We ran PET-OMat-S (machine-learned potential) on Zn₃SSeTe (Imm2) and found that its mean atomic volume is 24.3 Å^3/atom.